We ran vdW-DF-cx on Ba5SrS3I6 [Cm] (remark: doubtful: it includes the strain energy of another functional's geometry) and found that its alloy formation enthalpy from the R-3m parent compounds Sr₂SI₂ and Ba₂SI₂ is 3.226 meV/atom.
When BaSr₅S₃I₆ [Cm] is calculated with vdW-DF-cx (remark: doubtful: it includes the strain energy of another functional's geometry), the alloy formation enthalpy from the R-3m parent compounds Sr₂SI₂ and Ba₂SI₂ is 3.212 meV/atom.